We ran r2SCAN+rVV10 on antiperovskite SnSr3O in Pm-3m and found that its elongation of the equilibrium shape is 1, its flatness of the equilibrium shape is 1, its mean surface energy of the equilibrium shape is 0.88 J/m², its formation energy of a 5 nm particle is -1.558 eV per atom and its sphericity of the equilibrium shape is 0.96.